DFT results

HfZrO4 in Pc, Ag on Hf's site, polar orthorhombic phase, Hf and Zr in alternate (001) planes, charge +1, spin 1, about C1 symmetry, nucleus: Ag with 5 O at 1.98 to 2.52 Å, part of the defect, 2.52 Å from the atom with the most spin by DD-PBE0 on HSE06 geometries (remark: transition-metal guests' couplings missed their lab check; a lower, rearranged state exists; the orbital term is left out, and may be large) -> axial component b of the ¹⁰⁷Ag hyperfine tensor (A∥ = A_iso + 2b) -2.92 MHz